Compound & Symmetry & Method & Remark & Result \\
\hline
TiMnFe$_4$ & F$\bar{4}$3m, no. 216 & r2SCAN & doubtful & density of states within about 0.4 eV of the Fermi level 0.674 states/eV per atom; spin polarisation near the Fermi level -6.30 %; largest spin moment on one atom 3.643 μB \\
ordered Cd$_{0.2}$Zn$_{0.8}$S$_{0.6}$Se$_{0.4}$ & I$\bar{4}$m2, no. 119 & PBEsol & - & elastic Debye temperature 286.1 K \\